At the PET-OMAD-S (machine-learned potential) level, Y2ZnHg (space group Fm-3m) shows a transverse speed of sound in a polycrystal of 1.911 km/s and an elastic Debye temperature of 222.5 K.